Computed values

rhombohedral SnHgSe2 in R-3m by MACE-MPA-0 (machine-learned potential) (remark: without LO-TO splitting) => highest phonon wavenumber at q = 0 (without LO–TO splitting) 124 cm⁻¹
tetragonal lead titanate by PBE0 => calculated E_gap 3.94 eV
AlGaN2 in R-3m by GW (G₀W₀@PBE) => calculated E_gap 3.38 eV
orthorhombic Ba2HfPbO6 in Cmmm, in the Sr2HfPbO6 lattice by GW (G₀W₀@PBE) => calculated E_gap 1.41 eV